We ran r²SCAN+SOC on the hafnium tantalum niobium carbide Hf₃TaNb₂C₆ (C2/m, No. 12) (remark: doubtful: it includes the strain energy of another functional's geometry) and found that its energy of formation is -1.0 eV per atom.
When Ir₂CoNi intermetallic (I4̄m2, No. 119) is calculated with MACE-MPA-0 (machine-learned potential), the energy of formation is 0.0 eV per atom.
We ran LDA on Ni12Sn3Bi (P4/mmm) and found that its energy of formation is -0.1 eV per atom.
We ran LDA on TiNi₆SiGe₃ (P6̄m2, No. 187) (remark: doubtful: it includes the strain energy of another functional's geometry) and found that its energy of formation is -0.5 eV per atom.
We ran HSE06 on the zinc tantalum oxide Zn₃Ta₂O₈ (C2/c, No. 15) and found that its energy of formation is -2.3 eV per atom.
When Sc₃Pd₂PtSn₃ intermetallic (P6̄, No. 174) is calculated with r2SCAN, the energy of formation is -1.0 eV per atom.
When Be₆NiZn intermetallic (R3̄m, No. 166) is calculated with PET-OMat-S (machine-learned potential), the energy of formation is -0.1 eV per atom.
We ran r2SCAN on Mg₂Pd₃Zn₄ intermetallic (C2/m, No. 12) and found that its energy of formation is -0.5 eV per atom.
When Al₂CoMnAg₄S₈ (C2, No. 5) is calculated with PBEsol, the energy of formation is -0.5 eV per atom.
We ran r2SCAN on Ta₂Fe₃Co intermetallic (P6₃/mmc, No. 194) and found that its energy of formation is -0.1 eV per atom.
When Pd8Al2Sb (C2/m) is calculated with BEEF-vdW (remark: doubtful: it includes the strain energy of another functional's geometry), the energy of formation is -0.6 eV per atom.
When Zr8Ni2AlGa (P422) is calculated with r2SCAN, the energy of formation is -0.4 eV per atom.
We ran HSE06 on the barium magnesium bismuth hydride BaMgBiH (P3m1, No. 156) and found that its energy of formation is -0.8 eV per atom.
We ran r2SCAN on the titanium vanadium silicide Ti₂VSi₆ (C222, No. 21) and found that its energy of formation is -0.5 eV per atom.
When the lanthanum nickel silicide LaNi₃Si₂ (P6₃/mmc, No. 194) is calculated with HSE06 (remark: doubtful: it includes the strain energy of another functional's geometry), the energy of formation is -0.7 eV per atom.
When TiNi₄ intermetallic (I4/m, No. 87) is calculated with r²SCAN+rVV10, the energy of formation is -0.3 eV per atom.
We ran PBEsol on the scandium manganese palladium germanide Sc₃Mn₂PdGe₃ (Amm2, No. 38) (remark: not the ground state) and found that its energy of formation is -0.7 eV per atom.
We ran r2SCAN on the barium iridium arsenide BaIr₂As₂ (I4/mmm, No. 139) and found that its energy of formation is -0.8 eV per atom.
When BaIrIn₂ intermetallic (Cmcm, No. 63) is calculated with r2SCAN, the energy of formation is -0.5 eV per atom.
We ran PET-OMAD-S (machine-learned potential) on Pd₂Au₆Al intermetallic (C2/m, No. 12) and found that its energy of formation is -0.2 eV per atom.
When Ca2CoCuO4 (Cmmm) is calculated with r²SCAN+rVV10 (remark: doubtful), the energy of formation is -2.0 eV per atom.
When the silver gallium antimonide Ag₈Ga₂Sb (C2/m, No. 12) is calculated with PBEsol, the energy of formation is 0.0 eV per atom.
When InGa2AlO6 (R-3) is calculated with SevenNet-l3i5 (machine-learned potential), the energy of formation is -2.0 eV per atom.
We ran HSE06 on the tantalum oxide TaO (Pm3̄m, No. 221) (remark: doubtful: it includes the strain energy of another functional's geometry) and found that its energy of formation is -2.1 eV per atom.